Simulation summary

- AuTl2 in I4/mcm: DFT-r2SCAN elastic modulus c11 52.2 GPa, elastic modulus c12 41.5 GPa, elastic modulus c13 37.6 GPa, elastic modulus c33 77.8 GPa, elastic modulus c44 6.1 GPa, elastic modulus c66 6.8 GPa